First-principles data

Tl2Ba (10-11) surface (P6_3/mmc, no. 194), thickness t = 8.0 Å by PW91 (remark: doubtful: it includes the strain energy of another functional's geometry) -> surface energy 0.53 J/m2
WNb (010) surface (Cmme, no. 67), thickness t = 4.6 Å by SevenNet-l3i5 (machine-learned potential) -> surface energy 2.86 J/m2
rock-salt lead sulfide (110) surface, thickness t = 6.4 Å by PBE -> surface energy 0.58 J/m2
YScO3 (P3m1), (11-20) surface, 3.5 Å film by PBE -> surface energy 1.08 J/m2
corundum-type In2O3 (R-3c), (0001) surface, 4.9 Å film by PBE -> surface energy 1.07 J/m2
CoRhV2Ge2 (100) surface (Pmn2_1, no. 31), thickness t = 7.4 Å by PBE (remark: doubtful: it includes the strain energy of another functional's geometry) -> surface energy 1.89 J/m2
Sn2CuCo (11-20) surface (P-3m1, no. 164), thickness t = 4.0 Å by MACE-MPA-0 (machine-learned potential) -> surface energy 0.92 J/m2
tetragonal hafnium oxide (100) surface, thickness t = 9.0 Å by PBE -> surface energy 1.44 J/m2
wurtzite indium nitride (11-20) surface (P6_3mc, no. 186), thickness t = 7.1 Å by r2SCAN (remark: doubtful: it includes the strain energy of another functional's geometry) -> surface energy 1.52 J/m2
anatase-type zirconia (100) surface, thickness t = 10.1 Å by PBE -> surface energy 0.92 J/m2 [experiment: ZrO2 (amorphous): mean surface energy 0.7 J/m² (surface enthalpy, derived from calorimetric data)]
FeAs4 (001) surface (C2/c, no. 15), thickness t = 14.8 Å by LDA+U (remark: doubtful: it includes the strain energy of another functional's geometry) -> surface energy 1.02 J/m2
ScLa3 (100) surface (Imm2, no. 44), thickness t = 3.6 Å by optB88-vdW (remark: doubtful: it includes the strain energy of another functional's geometry) -> surface energy 0.94 J/m2
NiFeB2 (010) surface (P2_1/m, no. 11), thickness t = 7.5 Å by r2SCAN (remark: doubtful: it includes the strain energy of another functional's geometry) -> surface energy 3.10 J/m2
Al2CS (11-20) surface (R-3m, no. 166), thickness t = 4.8 Å by PBEsol (remark: doubtful: it includes the strain energy of another functional's geometry) -> surface energy 1.78 J/m2
CsCl-type thallium iodide (110) surface, thickness t = 14.9 Å by PET-MAD-S 1.6 (machine-learned potential) -> surface energy 0.15 J/m2
ordered Mg0.25Cd0.25Zn0.5O (010) surface (Cm, no. 8), thickness t = 6.7 Å by PBE+D3(BJ) (remark: doubtful: it includes the strain energy of another functional's geometry) -> surface energy 1.17 J/m2